Computed values

Compound	Space group	Functional	Hole mass in the heaviest direction [mₑ]	Holes' distance to the next band at their edge [eV]	Electrons' least distance to the next band, among the states near their edge [eV]	Holes' least distance to the next band, among the states near their edge [eV]
rubidium auride (RbAu)	Pm-3m	r2SCAN+rVV10	0.17	2.54	4.40	2.44